First-principles data

r²SCAN predicts that the phosphorus-titanium pair (P_Si–Ti_Si) in 4H-SiC (most stable configuration of each charge state) (remark: not checked against measurements) has a relaxation volume in charge state 0 of 4.4 Å3, a strain derivative of the formation energy in charge state 0 under tensile biaxial strain in the (001) plane of -175 meV/%, a strain derivative of the defect formation energy for uniaxial stress along [100] (tensile strain positive), charge state 0, minimum over defect orientations of -106 meV/% and a dE_f/dε for uniaxial stress ∥ [100] (ε > 0 in tension, q = 0, max. over orientations) of -52 meV/%.

r²SCAN predicts that an iron interstitial defect (Fe_i) in monoclinic HfO2 (P2_1/c) (most stable configuration of each charge state) (remark: not checked against measurements) has a ΔV_rel (q = +3, EF = EV) of 6.8 Å3 and a relaxation volume of the defect with charge +3, electron chemical potential at the CBM of 9.4 Å3.